The (110) surface of zinc-blende CuCl (space group F-43m) (5.6 Å film) was studied in DFT (PBEsol), where its surface energy γ equals -0.03 J/m2.

HfSiSe(100) surface (space group P4/nmm, No. 129) (5.4-Å-thick slab) was studied in DFT (PBEsol), where its surface energy γ equals 1.86 J/m2.